Calculated properties

When N on O's site next to interstitial H in monoclinic HfO2 (P21/c) (charge -1, spin 1/2, on the O site with 3 Hf at a mean 2.08 Å, about C1 symmetry, nucleus: Hf with 7 O at 2.05 to 2.26 Å, 5.71 Å from the atom with the most spin) is calculated with r²SCAN on HSE06 geometries (remark: hardly checked against measurements for such a metal; this charge is never the stable one; the orbital term is left out, and may be large; the isotropic part lacks core polarization), the ¹⁷⁷Hf isotropic hyperfine parameter a_iso is 14.8 MHz and the ¹⁷⁷Hf anisotropic hyperfine parameter b (A∥ = a + 2b) is -0.42 MHz.